Crystal  Symmetry  Theory  Result
TcLi2Br6  C2/m  r2SCAN+rVV10  largest site-resolved magnetic moment 1.97 Bohr magnetons; μ_0M_s 0.00 T; abs((N_↑ − N_↓)/(N_↑ + N_↓)) at EF 0.0 %; energy of the lowest non-ferromagnetic order relative to the ferromagnetic state -6 meV per magnetic atom
P2TeO7  P21  r²SCAN  average volume per atom 15.6 Å³ per atom